Simulation summary

cesium cobalt niobium oxide (CsCo2NbO6) in C2/m, #12; r²SCAN+rVV10; enthalpy of formation -2.0 eV atom⁻¹
scandium antimonide (Sc3Sb) in Pm-3m, #221; DFT (PBE); magnetic moment 0.5 μ_B/atom
silver platinum chloride (Ag2PtCl6) in R-3, #148; r²SCAN+rVV10; volume 22 Å³ per atom
intermetallic SrMgAg2 in Fm-3m, #225; DFT (PBE); theoretical VBM–CBM gap 0.0 eV